compound  symmetry  theory  conduction-band effective mass [m_0]
Al2O3  P3121  PBEsol  0.40